DFT results

O-vacancy defect near the interface of an amorphous Al$_2$O$_3$ film on amorphous SiO$_2$ (2.6 Å into the a-Al$_2$O$_3$ from interface 1) was studied in r2SCAN (remark: one site in one model; a metastable level in HSE06; the glass itself may hold the carrier; the same calculation in HSE06 missed its lab check), where its ε(-1/-2) − E$_{VBM}$, a-Al$_2$O$_3$ equals 4.14 eV.